Task: estimate the rev-vdW-DF2 result for Ti(CH3CH(CH3)O)2 adsorbed on Al-terminated Al3Ti(110).
Answer: nearest-neighbor distance from adsorbate Ti to surface Ti 2.61 angstrom, shortest Ti–Al bond length between adsorbate and surface 2.83 angstrom, shortest O–Al bond length between adsorbate and surface 1.93 angstrom, intra-adsorbate C–C bond length 1.52 angstrom, Ti–O bond distance in the adsorbate 1.97 angstrom and C–O bond distance in the adsorbate 1.45 angstrom